Q: What does optB88-vdW//rev-vdW-DF2 give for O$_{2}$_ads → 2 O_ads on Ru(0001) (PF$_{3}$ precoverage = 2.9 nm⁻²) (1.02 nm² cell) (remark: the same calculation in rev-vdW-DF2 missed its lab check on clean surfaces' barriers; any barrier to entering the layer is left out; the saddle is mainly another motion than the bond's breaking)?
A: The transition-state energy referenced to the vapour-phase reactant is -2.08 eV.